Computed values

Compound	Symmetry	Case	Theory	Result	observed
Ni3TlPbS2 (nickel thallium lead sulfide)	R-3m, #166	-	r2SCAN meta-GGA	bulk modulus K 68 GPa	-
Ga2MgSiO6	Cmcm, #63	-	r2SCAN meta-GGA	enthalpy of formation -2.6 eV atom⁻¹	-
Mg2NbN3	Amm2	-	r2SCAN meta-GGA	shear modulus 27 GPa; E-modulus 72 GPa	-
MgSr3GeP4	C2, #5	-	r2SCAN meta-GGA	crystallographic density D_x 3.46 g/cm3; formation energy with respect to competing phases 56 meV/atom; cohesive energy E_c 3.75 eV atom⁻¹	-
Co6Pd3C (cobalt palladium carbide)	Fmmm, #69	-	r2SCAN meta-GGA	crystallographic density D_x 9.41 g/cm3; formation energy with respect to competing phases 198 meV/atom; cohesive energy E_c 4.64 eV atom⁻¹; Fermi-level density of states 0.71 per eV per atom	-
K2BaTe2 (potassium barium telluride)	P-3m1, #164	compare: mixture	PBEsol against the same mixture	energy above the competing phase assemblage at the GGA-PBEsol level 47 meV/atom	-
NbSn2SiS6	P21, #4	-	r2SCAN+rVV10	crystallographic density D_x 3.88 g/cm3; formation energy with respect to competing phases 48 meV/atom; cohesive energy E_c 4.47 eV atom⁻¹; Fermi-level density of states 0.30 per eV per atom	-
PbZrS3 (lead zirconium sulfide)	Pnma, #62	(101) face	r2SCAN meta-GGA	surface energy per unit area 0.2 J m⁻²	-
orthorhombic MgGeN2	-	-	r2SCAN+rVV10	cell volume per atom 12 A^3/atom	-
Ge2O3	P21/c, #14	-	r2SCAN+U	enthalpy of formation -1.7 eV atom⁻¹	-
VRuAs (vanadium ruthenium arsenide)	Pnma, #62	-	GGA-PBEsol	cell volume per atom 14 A^3/atom	-
AgAlO2 (silver aluminum oxide)	P2/m, #10	-	r2SCAN meta-GGA	shear modulus 24 GPa; E-modulus 65 GPa	-
Zr2VCrAs2 (zirconium vanadium chromium arsenide)	Pmc21, #26	-	r2SCAN meta-GGA	largest atomic magnetic moment 2.77 μB; μ_0M_s 0.11 T; magnitude of the spin polarisation P at the Fermi energy 37 %	-
NiGeF7	I4/m, #87	-	r2SCAN+U+rVV10	cell volume per atom 11 A^3/atom	-
MgPd5P4 (magnesium palladium phosphide)	P4/mbm, #127	-	r2SCAN+rVV10	enthalpy of formation -0.5 eV atom⁻¹	-
Ca3La2As4 (calcium lanthanum arsenide)	Cmcm, #63	non-spin-polarized	r2SCAN meta-GGA	crystallographic density D_x 4.48 g/cm3; cohesive energy E_c 4.29 eV atom⁻¹; Fermi-level density of states 0.033 per eV per atom	-
Ca2TiVN4	P21/m	double counting: fixed, bands: pbesol, kelvin: 600	PBEsol+DMFT at 600 K with a fixed double counting, paramagnetic	DMFT-calculated electronic gap of the paramagnet 0.0 eV; DMFT mass enhancement 1.39; DMFT Sommerfeld coefficient per mole of formula units 7.8 mJ/(mol K²); largest long-lived local moment along one axis in paramagnetic DMFT 0.31 μB; max. local √⟨m_z²⟩ (DMFT) 1.67 μB	-
FeCoSi4 (iron cobalt silicide)	P4/mmm, #123	non-spin-polarized	r2SCAN meta-GGA	shear modulus 57.3 GPa; E-modulus 156 GPa	-
AlCu3Nd3Ca3O12	P4/nmm, #129	-	r2SCAN meta-GGA	crystallographic density D_x 6.03 g/cm3; formation energy with respect to competing phases 34 meV/atom	-
Ti3V2N5 (titanium vanadium nitride)	P2/c, #13	-	r2SCAN meta-GGA	largest atomic magnetic moment 1.27 μB; μ_0M_s 0.00 T; magnitude of the spin polarisation P at the Fermi energy 0.00 %; E(lowest non-FM order) − E(FM) -169 meV per magnetic atom	-
AlVO4-type AlPO4	-	-	r2SCAN meta-GGA	crystallographic density D_x 3.30 g/cm3; formation energy with respect to competing phases 39 meV/atom; cohesive energy E_c 5.88 eV atom⁻¹	AlPO4 (berlinite, P3121): density 2.62 g/cm³ (calculated from X-ray cell)
Mg3Cd2O5 (magnesium cadmium oxide)	P21/m, #11	-	r2SCAN meta-GGA	magnetic moment per atom 0.0 μB/atom	-
Pb2ScRuO6 (lead scandium ruthenium oxide)	C2/m, #12	-	r2SCAN meta-GGA	crystallographic density D_x 8.47 g/cm3; formation energy with respect to competing phases 21 meV/atom; cohesive energy E_c 5.17 eV atom⁻¹	-
Cu5Si2 (copper silicide)	P4/mmm, #123	-	r2SCAN meta-GGA	enthalpy of formation 0.1 eV atom⁻¹	-
FeSnAs (iron tin arsenide)	P-3m1, #164	-	r2SCAN+rVV10	largest atomic magnetic moment 2.80 μB; magnitude of the spin polarisation P at the Fermi energy 18 %	-
PtGe3	Im-3	-	r2SCAN meta-GGA	crystallographic density D_x 8.48 g/cm3; formation energy with respect to competing phases 130 meV/atom; cohesive energy E_c 4.45 eV atom⁻¹; Fermi-level density of states 0.53 per eV per atom	-
Mn4Tl3As4 (manganese thallium arsenide)	I4/mmm, #139	-	r2SCAN meta-GGA	crystallographic density D_x 7.30 g/cm3; formation energy with respect to competing phases 32 meV/atom; cohesive energy E_c 3.09 eV atom⁻¹; Fermi-level density of states 0.23 per eV per atom	-
CaNiScO4	Pnma	-	r2SCAN+U	crystallographic density D_x 3.75 g/cm3; formation energy with respect to competing phases 88 meV/atom	-
NbAsS5	P-1	-	r2SCAN+rVV10	magnetic moment per atom 0.0 μB/atom	-
La2YRhO6	P21/c	-	r2SCAN meta-GGA	cell volume per atom 14 A^3/atom	-
PtIrBr7 (platinum iridium bromide)	P-1, #2	-	r2SCAN+rVV10	enthalpy of formation -0.3 eV atom⁻¹	-
Mn7V8LiK16H48	P-3m1, #164	-	r2SCAN+rVV10	magnetic moment per atom 0.2 μB/atom	-